Calculated properties

Calculations on CsSbO2 (#15) (temperature: 300, bands: hse06, doping: 19) with Boltzmann transport at a constant relaxation time (r²SCAN's bands fitted to HSE06's, with spin-orbit coupling) yield a S (p = 10¹⁹ cm⁻³, T = 300 K, constant τ) of 521 uV/K, a hole inertial (conductivity) effective mass at 300 K for p = 10¹⁹ cm⁻³ of 2.93 m_e, a Fermi surface complexity factor at a hole concentration of 10¹⁹ cm⁻³ and 300 K of 2.7, a p-type PF_max (300 K, τ = 10 fs) of 16.6 μW/(cm K²), a peak thermoelectric power factor (PF) for holes along the most favourable axis at 300 K with a constant relaxation time of 10 fs of 46.6 μW/(cm K²) and a peak σS² along the most favourable axis relative to σS² along the least favourable axis at equal p-type doping (300 K) of 34.8.